Simulation summary

Q: What does DD-RSH-CAM give for a substitutional Fe impurity at the Si site (Fe_{Si}) in 3C-CSi (space group No. 216)?
A: The distance between Fe and its nearest neighbor C in the -1 charge state is 2.02 Å and the distance of the Fe atom from the lattice site, charge -1 is 0.00 Å.